We ran PBE on rhombohedral Ti2Fe4SnC [R-3m] (remark: doubtful) and found that its electronic density of states near the Fermi level (within about 0.2 eV) is 0.331 states/eV per atom.

When a sheet of TiSSe (-2.4% biaxial strain in its plane) is calculated with PBE, the electronic density of states near the Fermi level (within about 0.2 eV) is 0.288 states/eV per atom, the E_strained − E_unstrained is 10.55 meV per atom and the avg. in-plane σ_2D (tension > 0) is -2.002 N/m.

When Ni2LiAg3H4 [C2] (on the lattice of Pt2LiAg3H4) is calculated with PBEsol, the electronic density of states near the Fermi level (within about 0.2 eV) is 0.232 states/eV per atom.

We ran MS2 on tetragonal HfTaCN [P4/mmm] and found that its electronic density of states near the Fermi level (within about 0.2 eV) is 0.311 states/eV per atom and its average v_F is 9.169 10⁵ m/s.

When tetragonal TiTaC2 [P4/mmm] is calculated with PBE, the electronic density of states near the Fermi level (within about 0.2 eV) is 0.301 states/eV per atom, the average v_F is 6.729 10⁵ m/s, the G_VRH is 217.3 GPa, the Young's modulus (Voigt–Reuss–Hill average) is 521.9 GPa, the elastic constant C11 is 568.2 GPa and the elastic constant C12 is 187.7 GPa.

We ran PBE+U on cubic Pr3CdC [Pm-3m] (on the lattice of Pr3AlC) and found that its electronic density of states near the Fermi level (within about 0.2 eV) is 0.952 states/eV per atom, its spin polarisation in the vicinity of the Fermi level is -1.44 % and its maximum local spin moment is 1.991 Bohr magnetons.

We ran r2SCAN on tetragonal NiSe (nickel(II) selenide) [P4/nmm] and found that its electronic density of states near the Fermi level (within about 0.2 eV) is 1.288 states/eV per atom and its average v_F is 2.930 10⁵ m/s.

We ran LDA on WMn [Cmm2] and found that its electronic density of states near the Fermi level (within about 0.2 eV) is 1.153 states/eV per atom, its spin polarisation in the vicinity of the Fermi level is 36.89 % and its maximum local spin moment is 1.347 Bohr magnetons.

We ran PBE on orthorhombic Sb3InO4Se2 [Amm2] and found that its electronic density of states near the Fermi level (within about 0.2 eV) is 0.083 states/eV per atom.

When tetragonal ordered Ba0.5Sr0.5Bi3 [P4/mmm] (-2% uniaxial strain along [100]) is calculated with PBEsol (remark: doubtful), the electronic density of states near the Fermi level (within about 0.2 eV) is 0.532 states/eV per atom and the E_strained − E_unstrained is 0.846 meV per atom.

When monoclinic InGa3N2As2 [Pm] (at 12 GPa) is calculated with PBE, the electronic density of states near the Fermi level (within about 0.2 eV) is 0.109 states/eV per atom.

When monoclinic TaPtS4 [P2/m] is calculated with optB86b-vdW, the electronic density of states near the Fermi level (within about 0.2 eV) is 0.578 states/eV per atom.

We ran PBE on ZrHf3Si4 [Pmm2] (at 6 GPa) and found that its electronic density of states near the Fermi level (within about 0.2 eV) is 0.428 states/eV per atom.

When L10 NiFe [P4/mmm] is calculated with TPSS, the electronic density of states near the Fermi level (within about 0.2 eV) is 0.611 states/eV per atom, the average v_F is 4.765 10⁵ m/s, the spin polarisation in the vicinity of the Fermi level is -48.12 % and the maximum local spin moment is 2.665 Bohr magnetons. As measured, Fe0.5Ni0.5 (alloy, Fm-3m) has an ordered moment of 2.54 μB (single crystal, for Fe, 300 K, disordered, neutron scattering).

We ran PBE on tetragonal CaAu2Si2 [I4/mmm] (on the lattice of LaAu2Si2) and found that its electronic density of states near the Fermi level (within about 0.2 eV) is 0.285 states/eV per atom, its direction-averaged ω_p is 5.447 eV, its Drude ħω_p (ab-plane component) is 5.124 eV, its c-axis unscreened plasma energy is 6.041 eV, its directionally averaged resistivity–mean free path product is 15.38 10⁻¹⁶ Ω m² and its ab-plane ρ × λ is 17.24 10⁻¹⁶ Ω m².

We ran PBE on tetragonal LiLaAg2 [P4/mmm] (+0.8% uniaxial strain along [110]) and found that its electronic density of states near the Fermi level (within about 0.2 eV) is 0.688 states/eV per atom, its average v_F is 5.006 10⁵ m/s, its E_strained − E_unstrained is 0.066 meV per atom and its uniaxial stress (tension positive) is 0.170 GPa.

We ran r2SCAN on tetragonal AgZn [P4/mmm] and found that its electronic density of states near the Fermi level (within about 0.2 eV) is 0.233 states/eV per atom and its average v_F is 15.14 10⁵ m/s.

We ran PBE+D3(BJ) on tetragonal AuSbS2 [P4mm] (+2.4% uniaxial strain along [110], other dimensions held) and found that its electronic density of states near the Fermi level (within about 0.2 eV) is 0.233 states/eV per atom, its average v_F is 10.36 10⁵ m/s and its uniaxial stress (tension positive) is 3.712 GPa.

We ran TPSS on monoclinic Ni2PAsSe6 [Cm] and found that its electronic density of states near the Fermi level (within about 0.2 eV) is 0.714 states/eV per atom.

We ran PBEsol on FeCo2Si [Fm-3m] (remark: doubtful) and found that its electronic density of states near the Fermi level (within about 0.2 eV) is 0.935 states/eV per atom and its spin polarisation in the vicinity of the Fermi level is -59.97 %.

We ran r2SCAN+rVV10 on rhombohedral ZrHf2Nb2N5 [R3m] (on the lattice of ZrTi2Nb2N5) (remark: doubtful) and found that its electronic density of states near the Fermi level (within about 0.2 eV) is 0.313 states/eV per atom.

We ran PBEsol on trigonal MoSi4C5 [P3m1] and found that its electronic density of states near the Fermi level (within about 0.2 eV) is 0.157 states/eV per atom.

When trigonal ScTa [P-3m1] is calculated with PBEsol, the electronic density of states near the Fermi level (within about 0.2 eV) is 1.223 states/eV per atom and the average v_F is 2.209 10⁵ m/s.

We ran PBEsol on cubic Re2CoGa [Fm-3m] (on the lattice of Fe2CoGa) and found that its electronic density of states near the Fermi level (within about 0.2 eV) is 1.250 states/eV per atom, its average v_F is 2.612 10⁵ m/s, its spin polarisation in the vicinity of the Fermi level is -37.55 % and its maximum local spin moment is 0.672 Bohr magnetons.